First-principles data

- Sr3Cu2O6 (I4/mmm): r2SCAN meta-GGA (remark: with most of the surface rearranged) crystal elongation from the Wulff construction 1, equilibrium crystal shape (ECS) flatness 1.268, Wulff-averaged surface energy 0.78 J/m^2, energy of formation of a 5 nm nanocrystal -1.894 eV per atom, ECS sphericity 0.90
- GdVO$_4$ (#88): r2SCAN meta-GGA crystal elongation from the Wulff construction 1, equilibrium crystal shape (ECS) flatness 1.262, percentage of total facet area from the dominant form in the equilibrium morphology 30 %, Wulff-averaged surface energy 0.99 J/m^2, energy of formation of a 5 nm nanocrystal -3.133 eV per atom, ECS sphericity 0.94
- Ca$_3$CoRhO$_6$ (#167): r2SCAN meta-GGA crystal elongation from the Wulff construction 1.11, equilibrium crystal shape (ECS) flatness 1, percentage of total facet area from the dominant form in the equilibrium morphology 41 %, Wulff-averaged surface energy 1.11 J/m^2, energy of formation of a 5 nm nanocrystal -2.161 eV per atom, ECS sphericity 0.95
- YRuGa3 (Pm-3m): r2SCAN+rVV10 crystal elongation from the Wulff construction 1, equilibrium crystal shape (ECS) flatness 1, Wulff-averaged surface energy 1.734 J/m^2, energy of formation of a 5 nm nanocrystal -0.414 eV per atom, ECS sphericity 0.98